carbon dioxide (No. 62), at p = 1 GPa by M06-2X -> calculated minimum direct band gap 11.16 eV
Ge2Si (I-4m2), +1.5% shear strain between [001] and [110] by vdW-DF-cx -> energy relative to the unstrained structure 0.968 meV per atom, shear stress component 0.933 GPa